r2SCAN+rVV10 gives Cs3AuGe4 in #59 a shear modulus of elasticity of 10 GPa and a modulus of elasticity of 26 GPa.